compound, space group, method, remark, mixing energy relative to TiCu3 and TiAg3 in the Fm-3m structure [meV atom⁻¹]
Ti4CuAg11, Pm-3m, EAM (force field), doubtful: the cell and its end members may not have kept one structure, 12.64